Computed values

formula  space group  theory  result  experimental value
xenotime yttrium phosphate  I4₁/amd  r²SCAN  calculated density 4.25 g/cm3; E_hull (compound itself excluded from the hull) -193 meV/atom; E_coh per atom 6.45 eV atom⁻¹  density 4.307 g/cm³ (xenotime (zircon type), 299 K, X-ray density, X-ray diffraction)
Ba2YbTaO6  Fm-3m  r²SCAN  calculated density 8.12 g/cm3; E_hull (compound itself excluded from the hull) -91 meV/atom; E_coh per atom 6.49 eV atom⁻¹  -
YCa₈  I4/mmm  r²SCAN  calculated density 1.81 g/cm3; E_hull (compound itself excluded from the hull) 55 meV/atom; E_coh per atom 2.26 eV atom⁻¹; electronic density of states at the Fermi level N(EF) 1.08 per eV per atom  -
NbEuNdBaO₆  P-1  r²SCAN  calculated density 6.78 g/cm3; E_hull (compound itself excluded from the hull) 42 meV/atom  -
TiCrMn  Amm2  r²SCAN  calculated density 6.27 g/cm3; E_hull (compound itself excluded from the hull) 72 meV/atom; E_coh per atom 3.81 eV atom⁻¹; electronic density of states at the Fermi level N(EF) 0.71 per eV per atom  -
Co₃(AsO₄)₂·8H₂O  C2/m  r2SCAN+U+rVV10  calculated density 3.27 g/cm3; E_hull (compound itself excluded from the hull) -20 meV/atom  density 3 g/cm³ (erythrite)
chalcopyrite zinc germanium phosphide  -  r²SCAN  calculated density 4.17 g/cm3; E_hull (compound itself excluded from the hull) -40 meV/atom; E_coh per atom 3.32 eV atom⁻¹  density 4.17 g/cm³ (chalcopyrite)
La₂Zr₂O₇ (lanthanum zirconate)  Fd-3m  r²SCAN  calculated density 6.01 g/cm3; E_hull (compound itself excluded from the hull) -57 meV/atom; E_coh per atom 7.36 eV atom⁻¹  density 5940 kg/m³, or 5.94 g/cm³
CuNi₃N  Pm-3m  r²SCAN  calculated density 8.30 g/cm3; E_hull (compound itself excluded from the hull) -16 meV/atom; E_coh per atom 4.55 eV atom⁻¹; electronic density of states at the Fermi level N(EF) 0.65 per eV per atom  -
IrAsTe  P213  r²SCAN  calculated density 10.98 g/cm3; E_hull (compound itself excluded from the hull) -52 meV/atom; E_coh per atom 4.59 eV atom⁻¹  IrAsTe (pyrite-type derivative): density 11.19 g/cm³ (298 K, X-ray density)
CrCa₂O₄  Pna2₁  r2SCAN+U  calculated density 3.65 g/cm3; E_hull (compound itself excluded from the hull) 28 meV/atom  -
Fe₄CaBaO₇  Cc  r2SCAN+U  calculated density 4.67 g/cm3; E_hull (compound itself excluded from the hull) 23 meV/atom  -
Ba₄NaB₃N₆  Im-3m  r²SCAN  calculated density 4.62 g/cm3; E_hull (compound itself excluded from the hull) -39 meV/atom; E_coh per atom 5.22 eV atom⁻¹  density 4.61 g/cm³ (cubic, calculated from X-ray cell)
Ca₃PI₃  I4₁32  r²SCAN  calculated density 3.72 g/cm3; E_hull (compound itself excluded from the hull) -17 meV/atom; E_coh per atom 3.67 eV atom⁻¹  -
RhSrLiF₆  P312  r²SCAN  calculated density 4.16 g/cm3; E_hull (compound itself excluded from the hull) 2 meV/atom; E_coh per atom 4.51 eV atom⁻¹  -
VCu₃O₆  Cmc2₁  r2SCAN+U  calculated density 4.47 g/cm3; E_hull (compound itself excluded from the hull) 87 meV/atom  -